Calculations on F in an interstitial position paired with a substitutional In atom in alpha-germanium (at the measured lattice, charge 0, atom: In with 1 F at 2.14 Å and 3 Ge at 2.52 to 2.53 Å, part of the defect) with DFT-r2SCAN yield a ground-state Bader charge of In of 0.64 e. With DFT-r2SCAN, we obtain for a single additional In atom in zirconium carbide (ZrC) (space group Fm-3m, cubic) (having taken the site of one C, which it pushed off) a net Bader charge of indium of -0.30 e, an In site moment, m(In) of 0 Bohr magnetons, a defect relaxation volume of 25.5 Å^3, a nearest In–C separation of 2.26 angstrom and a nearest In–Zr separation of 2.61 angstrom. With DFT-r2SCAN, we obtain for In migration by the vacancy mechanism in RuSi (space group Pm-3m) (on Ru's site, paired with a vacancy of Ru) a net Bader charge of the In atom in the transition state of 0.62 e, a magnetic moment of In at the transition state of 0 Bohr magnetons, a relaxation volume at the saddle point of 14.9 Å^3, a d_min(In-Si) at the TS of 2.63 angstrom and a d_min(In-Ru) at the TS of 2.69 angstrom. Calculations on an In atom (in C2H6In; bonded to 2 C, and to O of the surface) of the adsorbed product of the step O-H* + InMe3 → O-InMe2* + CH4 on Si0.5Ge0.5(100), with OH on each dimer's Si and H on its Ge, on alternate sides of the row (coverage 0.82 per nm²) with r2SCAN on r2SCAN+rVV10 geometries (remark: one random arrangement of the alloy; the product may have lower forms) yield a ground-state Bader charge of In of 1.34 e, a final-state partial charge on In from Bader analysis, including the charge of the core hole of 1.70 e and a number of electrons gained by the adsorbate on core-hole formation from Bader analysis, which overestimates the charge transfer of 0.30.